First-principles data

Task: estimate the HSE06 on r2SCAN geometries result for an H atom (of a hydroxyl; nearest O at 0.985 and 1.76 Å; its O has Zn at 2.03 Å (which has 4 O), In at 2.20 Å (6 O)) at interstitial H (charge -1; as a hydroxyl; nearest metals Zn at 2.4 Å, In at 2.4 Å, In at 2.8 Å, Zn at 3.0 Å and In at 3.0 Å) in amorphous indium zinc oxide with an atomic In:Zn ratio of 1:2 (remark: such values missed their lab check, which had only other elements; a learned potential made the glass; it may ionize in a larger cell; metals trap two of the electrons, and in HSE06 such forms are almost never as stable as charge +1).
Answer: NQCC C_Q for ²H 0.231 MHz and quadrupolar asymmetry 0.12

Q: What does harmonic transition-state theory on RPBE//rev-vdW-DF2 give for dissociation of adsorbed AlBrCl into AlBr* and Cl* on Al-terminated Al₃Ta(110) (remark: the surface itself rearranges)?
A: The log₁₀(k_−1/s⁻¹), reverse step, per site with θ = 1 for each reacting adsorbate, T = 300 °C is 12.7.

Task: estimate the rev-vdW-DF2 result for iPrOH adsorbed on bare W(110) (coverage 0.88 per nm², intact) (remark: the same calculation in r2SCAN+rVV10 missed its lab check).
Answer: adsorption energy, defined as E(adsorbate/surface) − E(surface) − E(free adsorbate) -1.04 eV

Q: What does RPBE on rescaled r2SCAN geometries give for a freestanding [100]-oriented nanowire, 0.46 nm in diameter, of tungsten disilicide [I4/mmm, No. 139] (4 atoms per repeat, as W2Si2) (remark: not checked against measurements; the relaxation wasn't fully converged)?
A: The energy per atom relative to the bulk crystal at 0 K (excess atoms referenced to W metal) is 1.796 eV per atom and the surface energy per nominal area at 0 K (excess atoms referenced to W metal) is 2.42 J m-2.

Task: estimate the r2SCAN on r2SCAN+rVV10 geometries result for a slab model of the tetragonal ZrO₂ (112) surface (P42/nmc, free-standing, 8 cation layers) (indexed on a 3.6 × 3.6 × 5.2 Å cell, with 3 × (O added as a peroxide) on each face per 37 Å² cell) (remark: not checked against measurements).
Answer: specific surface energy (mean of both faces, relative to the crystal and free O2 at 0 K) 2.12 J m-2, relative energy (references: bulk monoclinic P21/c and free O₂, 0 K) 691.1 meV per cation, E(parent bulk) − E(monoclinic P21/c bulk) 79.8 meV per cation, peroxide formation energy per added O, referenced to the clean slab and O₂ (negative = exothermic) 0.313 eV and magnitude of the vacuum-level offset between the two faces 0.00 eV

Task: estimate the a collision-limit estimate on PBE0-D3(BJ) result for the gas-phase reaction Te(NMe2)2 → Te(NMe2) + NMe2 (remark: not checked against measurements).
Answer: log10 k∞ (s⁻¹), upper bound, 200 °C 1.9, log10 k∞ (s⁻¹), upper bound, 300 °C 5.0 and log10 k∞ (s⁻¹), upper bound, 400 °C 7.2

Q: What does transition-state theory on PBEsol with r2SCAN+rVV10's prefactor give for a single Mo adatom on Cu(111) with Mg in a quarter of its top layer (remark: not checked against measurements; the added element's arrangement is assumed)?
A: The site-to-site jump frequency per path along the easiest direction at 25 °C is 1.1 s⁻¹, the site-to-site jump frequency per path along the easiest direction at 100 °C is 330 s⁻¹, the site-to-site jump frequency per path along the easiest direction at 250 °C is 230000 s⁻¹ and the site-to-site jump frequency per path along the easiest direction at 400 °C is 8.9e+06 s⁻¹.

Task: estimate the LAK + Boltzmann transport with a constant mean free path result for LuCuSn [P63mc] (r2SCAN structure) (remark: the same calculation in r2SCAN missed its lab check; the mean Hall coefficient's sign depends on the scattering that is assumed; so anisotropic that a polycrystal's value can lie far from the mean).
Answer: initial slope dρ_H/dB of the ordinary Hall resistivity for B ∥ a at 295 K (negative if electron-like) -17.6 ×10⁻¹⁰ m³/C, normal Hall coefficient at 295 K in a weak magnetic field parallel to c (negative for n-type conduction) -0.381 ×10⁻¹⁰ m³/C and ordinary RH at 295 K (low-field limit, directional average, negative if electron-like) -11.8 ×10⁻¹⁰ m³/C

Task: estimate the r2SCAN result for the V_Si-V_N associate in β-silicon nitride (on the N site with 3 Si neighbours at a mean 1.73 Å, net spin 2 μB at charge +1 and 1 μB at charge 0) (remark: this method missed its lab check).
Answer: ε(+/0) − Ev 0.42 eV and donor ionization energy (+/0) 4.57 eV

Q: What does ωB97M-V//ωB97X-D3(BJ) give for the reaction TeO₂(OH)₂⁺(g) → TeO(OH)₂(g) + O⁺(g) (remark: not checked against measurements)?
A: The dissociation energy at 0 K is 4.84 eV.

Q: What does PBEsol give for polar orthorhombic (Pca21) Hf0.5Zr0.5O2 with Ga on 18.8% of the cation sites and compensating vacancies on 4.69% of the O sites (stress-free, one quasi-random Hf13Zr13Ga6O61 cell)?
A: The mean static relative permittivity at constant strain is 24.3, the static dielectric constant along the long a axis at fixed strain is 22.2, the strain-clamped static dielectric constant εbb is 25.5 and the static relative permittivity εr along the polar c-axis at constant strain is 25.1.

Task: estimate the ωB97M-V//ωB97X-D3(BJ) result for gaseous W(CO)3(N2) (name: tricarbonyl(dinitrogen)tungsten).
Answer: W(5d) character of the hole left by vertical ionisation 66 %, O(2p) character of the hole left by vertical ionisation 17 %, C(2p) character of the hole left by vertical ionisation 10 %, N(2p) character of the hole left by vertical ionisation 6 % and root-mean-square (RMS) radius of the orbital from which the electron is removed in vertical ionization 1.9 Å

Q: What does r2SCAN + a Boltzmann size-effect model give for Ti2AlN [P63/mmc] ((11-20) top surface, current in that plane and perpendicular to [1-100], single crystal with fully diffuse surfaces) (remark: not checked against measurements; its bulk resistivity comes from a calculation that missed its lab check)?
A: The 295 K resistivity of a square nanowire, 5 nm × 5 nm cross-section is 40.7 micro-ohm cm, the 295 K resistivity of a square nanowire, 10 nm × 10 nm cross-section is 33.1 micro-ohm cm and the 295 K resistivity of a square nanowire, 20 nm × 20 nm cross-section is 28.7 micro-ohm cm.

Task: estimate the r2SCAN result for the nitrogen-on-oxygen substitutional defect in amorphous indium-gallium-zinc oxide (In:Ga:Zn molar ratio of 2:1:3) (at an O site originally bonded to Zn at 1.98 Å, Zn at 2.08 Å, In at 2.17 Å, In at 2.22 Å) (remark: a learned potential made the glass; not checked against measurements, and a related check on crystals missed; one site in one model).
Answer: energy of reaction of ½N₂ with the oxygen vacancy of charge 0 to give a filled site of charge -1 (Fermi level at the bottom of the conduction band, negative if energetically favourable) 0.33 eV and energy of reaction of ½N₂ with the oxygen vacancy of charge +2 to give a filled site of charge -1 (Fermi level at the bottom of the conduction band, negative if energetically favourable) 1.09 eV

Q: What does harmonic transition-state theory on rev-vdW-DF2 give for SiCl₂I_ads → SiCl₂_ads + I_ads on silicon-terminated TiSi₂(111) with the C54 structure (remark: this method missed its lab check on barriers)?
A: The log10(k1/s⁻¹), forward step, T = 200 °C is 11.6, the log10(k1/s⁻¹), forward step, T = 300 °C is 11.7, the log10(k1/s⁻¹), forward step, T = 400 °C is 11.8 and the log₁₀(k_−1/s⁻¹), reverse step, per site with θ = 1 for each reacting adsorbate, T = 300 °C is 9.9.

Q: What does PBEsol + Landauer transport give for the asymmetric 33.6° grain boundary (-2 -13 5)/(-3 -3 2) (Σ33) in CsCl-type IrAl (remark: the same calculation in r2SCAN missed its lab check on pure metals' clean boundaries; a lower structure may exist; a form of nearly equal energy has another resistance; may not be converged)?
A: The area-specific resistance is 7.71 fΩ m², the electron reflection coefficient R (mean), (-2 -13 5) side incidence is 71.9 %, the electron reflection coefficient R (mean), (-3 -3 2) side incidence is 71.2 % and the specific Landauer conductance (per unit area) is 0.09274 ×10¹⁵ S/m².

Task: estimate the scalar-relativistic ωB97M-V result for an isolated neutral Be–Ne atom pair (lowest electronic state found, head-on collision, by centre-of-mass energy) (remark: not checked against measurements).
Answer: r_min at 1000 eV 0.1996 Å and r_min at 3000 eV 0.1052 Å

Q: What does r2SCAN-D4/SMD//B3LYP-D4 give for the solution-phase reaction H₂O + SiHCl(SiH₃)₂ → HCl + SiH(OH)(SiH₃)₂ (solvent: water) (undissociated molecules at 1 mol/L in pure water, no explicit solvent) (remark: checked against only a few measurements)?
A: The Gibbs free energy change for the reaction at 25 °C is 15.0 kJ/mol.

Task: estimate the r2SCAN+SOC + Boltzmann transport with a constant mean free path result for alpha-AuSe [C2/m] (r2SCAN structure, axes b < c < a) (remark: the same calculation in r2SCAN missed its lab check; without dispersion, so weakly bound layers or chains may lie too far apart; a component's sign depends on the scattering that is assumed; so anisotropic that a polycrystal's value can lie far from the mean; numerically unsure, as it hardly conducts in one direction).
Answer: ordinary RH at 295 K (low-field limit, directional average, negative if electron-like) -13.1 ×10⁻¹⁰ m³/C

Q: What does transition-state theory on RPBE//r2SCAN+rVV10 give for the etch step I(g) → I (on the site's own Ge), with the surface's Ge-I parted (the first reaction of I• near the Ge-Si back bond of (*Si)GeI3) on Si(111), with one H on each top Si atom (1.15 nm² cell) (remark: r2SCAN+rVV10 missed its lab check on barriers; a barrierless path may exist; another bond may react more easily; semilocal DFT tends to lower or remove radicals' barriers; without the halogen atom's spin-orbit coupling)?
A: The log10(rate/s⁻¹) per free site, from the gas at 1 Torr and 25 °C is -6.0, the log10(rate/s⁻¹) per free site, from the gas at 1 Torr and 250 °C is -1.7 and the log10(rate/s⁻¹) per free site, from the gas at 1 Torr and 600 °C is 0.6.

Q: What does r2SCAN on r2SCAN+rVV10 geometries give for a C atom (in C2H3O2; bonded to 2 O and C) of reacted acetic acid (split into C2H3O2 (on Ga) and H (on N)) on clean GaN(10-10) surface (coverage 1.01 per nm²) (remark: other products may be lower; less sure, as electrons probably drifted into a level that the hole pulls down)?
A: The final-state partial charge on C from Bader analysis, including the charge of the core hole is 0.44 e and the screening electrons gained by the adsorbate with the core hole (Bader count, which overstates charge transfer) is 0.50.

Q: What does HSE06 on r2SCAN geometries give for an O atom (bonded to 1 In and 2 Ga at 1.84 to 2.22 Å) in amorphous indium gallium zinc oxide with an atomic ratio of In:Ga:Zn = 2:3:1 (defect-free, quenched sample 2) (remark: such values missed their lab check; a learned potential made the glass)?
A: The ¹⁷O quadrupolar coupling constant C_Q is 5.83 MHz.

Task: estimate the harmonic transition-state theory on rev-vdW-DF2 result for the bond scission of adsorbed HCOO that gives CO₂* and H* on molybdenum (321) (remark: this method missed its lab check on barriers).
Answer: log10(k1/s⁻¹), forward step, T = 200 °C 6.3, log10(k1/s⁻¹), forward step, T = 300 °C 7.4, log10(k1/s⁻¹), forward step, T = 400 °C 8.2 and log₁₀(k_−1/s⁻¹), reverse step, per site with θ = 1 for each reacting adsorbate, T = 300 °C 2.8

Task: estimate the r2SCAN result for Cu_Ru at the (112) APB in ruthenium aluminide [Pm-3m, No. 221] (with a shift of 1/2[11-1], after sliding sideways from the ideal structure).
Answer: Bader charge on Cu at the site closest to the fault plane -0.63 e, d_min(Cu–X) at the site nearest the fault plane, X = any neighboring atom 2.532 Å, Q_Bader(Cu), far from the fault -0.72 e, dNN(Cu) far from the fault 2.629 Å and ΔV_rel at a site remote from the fault plane -0.7 Å3

Task: estimate the HSEsol result for a Cu_Sn center in rutile stannic oxide [P4₂/mnm, No. 136] (in its lowest form at each charge) (remark: the supercell may bias an open shell's anisotropy; not checked against measurements).
Answer: lowest of the three principal elastic dipole components, charge +1, Fermi level pinned to the VBM (positive = lattice dilation) -10.8 eV, P2 (principal elastic dipole components ordered P1 ≤ P2 ≤ P3, positive = expansive), q = +1, EF = E_VBM -6.5 eV and maximum eigenvalue of the elastic dipole tensor Pij for q = +1 and EF = E_VBM (positive = expansive) 4.8 eV

Task: estimate the rev-vdW-DF2 result for RuO₄ adsorbed on Ru(0001) already carrying 7.9 CO adsorbates per square nanometre (1.02 nm² cell) (remark: a bond is so stretched that an adsorbate may be little more than its pieces; an adsorbed state may be short-lived; it may split as it lands; a ligand has nearly left the adsorbed molecule).
Answer: sum of net atomic Bader charges over the adsorbate -1.98 e, work function change upon adsorption, ΔΦ 0.26 eV and highest unscaled harmonic adsorbate frequency ω_max 707 cm-1

Task: estimate the PBE0-D3(BJ) result for gaseous GeCl3(SMe).
Answer: minimum Ge-Cl distance from the central atom to a ligand 2.121 Å, longest Ge-Cl bond length, centre to ligand 2.134 Å, Ge-S bond distance, center to ligand 2.174 Å, IAO atomic charge at the Ge centre 0.93 e and atoms-in-molecules (AIM) charge of the central Ge atom 1.83 e

Task: estimate the r2SCAN ΔSCF on r2SCAN+rVV10 geometries result for a Si atom (bonded to H and 3 C) of intact adsorbed SiHMe3 on bare amorphous InGaZnO4 (coverage 0.86 per nm²) (remark: not checked against measurements; one small patch, and a learned potential made the glass; at best metastable, as a reacted form is lower).
Answer: core-level Si 2p3/2 binding-energy shift (relative to Si bonded to H and 3 C in gaseous SiHMe3) 0.66 eV, initial-state part of the Si 2p3/2 shift (relative to Si bonded to H and 3 C in gaseous SiHMe3) 1.89 eV and final-state (screening) part of the Si 2p3/2 shift (relative to Si bonded to H and 3 C in gaseous SiHMe3) -1.23 eV

Q: What does r2SCAN+rVV10 on rescaled r2SCAN geometries give for O trapped at a vacancy of Al in PtAl2 [Fm-3m] (remark: not checked against measurements; a lower, broken-up form of the interstitial isn't counted)?
A: The log10 of the vacancy concentration per host atom required to trap 50% of the O at 100 °C is -14.1, the log10 of the vacancy concentration per host atom required to trap 50% of the O at 400 °C is -7.9 and the log10 of the vacancy concentration per host atom required to trap 50% of the O at 800 °C is -5.0.

Task: estimate the ωB97M-V//ωB97X-D3(BJ) result for the gas-phase EI fragmentation pathway SnCl₃(NiPr₂) + e⁻ → SnCl₂(NiPr₂) + Cl⁺ + 2e⁻ (remark: not checked against measurements).
Answer: thermodynamic threshold (T = 0 K) 16.34 eV

Task: estimate the ωB97X-D3(BJ) result for gaseous WCl3⁻ (quintet, anion of: tungsten trichloride).
Answer: vibrational wavenumber in the harmonic approximation (mode 1 out of 6, lowest first) 56 cm-1, vibrational wavenumber in the harmonic approximation (mode 2 out of 6, lowest first) 75 cm-1, vibrational wavenumber in the harmonic approximation (mode 3 out of 6, lowest first) 118 cm-1, vibrational wavenumber in the harmonic approximation (mode 4 out of 6, lowest first) 316 cm-1, vibrational wavenumber in the harmonic approximation (mode 5 out of 6, lowest first) 317 cm-1 and vibrational wavenumber in the harmonic approximation (mode 6 out of 6, lowest first) 331 cm-1

Q: What does a mean-field microkinetic model on optB88-vdW//rev-vdW-DF2 (worse than guessing on published processes) give for thermal ALD of IrSi on Si-terminated IrSi(011) (axes b < a < c) from Ir(Me-amd)(CO)2, then SiH3N(CH3)2 (doses: 10 Pa for 2 s then 100 Pa for 10 s, with 5 s purges, Me-amd: N,N'-dimethylacetamidinate) (remark: this model missed its lab check; growth from the precursor alone may be false; the precursor already loosens a ligand as it lands; the model has no sink for the precursor's carbon, so any that stays limits growth; no growth of IrSi, with solid Si3N4 favoured; that may be false, as this functional puts deposition too far uphill; not yet steady)?
A: The net areal density of Ir atoms added per cycle at 100 °C is 0.0080 atoms/nm² and the net areal density of Si atoms added per cycle at 100 °C is 0.013 atoms/nm².